First-principles data

When Au₄In₃Sn in Pmm2, #25 is calculated with r²SCAN+rVV10, the total magnetic moment per atom is 0.0 μ_B/atom.